{"formula": "bare Mo(110)", "case": "surface Mo atom (bonded to 10 Mo, and to O of the adsorbate; 0.1 Å above the adsorbate-free surface's top heavy atom; one of 2 alike) beside intact adsorbed acetylacetone (enol), coverage 0.89 per nm²", "xc": "r2SCAN ΔSCF on r2SCAN+rVV10 geometries", "remark": "its lab check passed, but had no case like this", "Mo 3d5/2 binding energy (referenced to the Fermi level, calibrated to one measured line) [eV]": 227.91, "Mo 3d5/2 core-level shift with respect to the substrate line [eV]": 0.01, "initial-state part of BE(Mo 3d5/2) − BE(substrate Mo 3d5/2) [eV]": 0.17, "Mo 3d5/2 XPS shift due to final-state effects, measured from the substrate's own peak [eV]": -0.16}